DFT results

| formula | space group | method | calculated E_gap [eV] |
|---|---|---|---|
| Cs₂PtI₄Br₂ | I4/mmm, no. 139 | r2SCAN+rVV10 | 0.47 |
| Ni₁₂Pt₂Si₇ (nickel platinum silicide) | P6̄, no. 174 | DFT (r2SCAN) | 0.00 |
| Y₄SiN₃ | P6₃/mmc, no. 194 | hybrid DFT (HSE06) | 0.00 |
| La-Co-Ir-Pd compound La₆CoIr₂Pd | R3, no. 146 | DFT (r2SCAN) | 0.00 |
| Y-Ni-Ag-In compound Y₃NiAg₂In₃ | P6̄2m, no. 189 | DFT (r2SCAN) | 0.00 |
| YVS₃ (yttrium vanadium sulfide) | Pnma, no. 62 | hybrid DFT (HSE06) | 1.11 |
| TlAg₂F₆ (thallium silver fluoride) | P2₁/c, no. 14 | hybrid DFT (HSE06) | 0.00 |
| CaEu₃Nb₂O₉ (calcium europium niobium oxide) | P3̄m1, no. 164 | hybrid DFT (HSE06) | 1.72 |
| BaAgScS₃ (barium silver scandium sulfide) | P2₁/m, no. 11 | hybrid DFT (HSE06) | 1.66 |
| RaLaCo₂O₅ (radium lanthanum cobalt oxide) | C2/m, no. 12 | hybrid DFT (HSE06) | 2.24 |
| AgBiCr₄O₁₄ (silver bismuth chromium oxide) | I4, no. 79 | hybrid DFT (HSE06) | 3.18 |
| (NH₄)₂Cu₃(PO₃F)₄ | P2₁/c, no. 14 | r2SCAN+rVV10 | 1.58 |